Task: estimate the r2SCAN+rVV10 result for the reaction O-H* + SiMe3Cl + NMe3 → O-SiMe3* + NMe3·HCl (first ligand exchange) on α-cristobalite SiO2(101) with 4.9 single silanols per nm² (1.63 nm² cell) (remark: the relay never takes the proton).
Answer: zero-point correction to Ea from the adsorbed state -0.02 eV and ZPE contribution to the saddle-point energy relative to the separated reactants -0.01 eV

Q: What does r2SCAN+rVV10 give for the etch step H2O2(g) → H2O (near the surface, with no covalent bond to it) + O (on the site's own Si and its neighbour Si), with the surface's Si-Si (the named bond) parted (the first reaction of H2O2 near the Si-Si dimer bond of (*Si)2(*SiH)Si(OH)) on Si(100)-(2×1) slab fully H-capped at the dimers, one H per dimer atom (1.18 nm² surface cell)?
A: The zero-point vibrational energy correction to the barrier from the adsorbed state is -0.04 eV, the change in zero-point energy from the separated reactants to the transition state is 0.02 eV, the zero-point vibrational energy correction to the adsorption energy before reaction is 0.06 eV and the reaction ZPE change, ΔZPE_rxn (product minus separated reactants) is 0.06 eV.